C14 ZrAl2 was studied in GGA-PBE, where its DOS within ~0.4 eV of EF equals 0.373 states/eV per atom.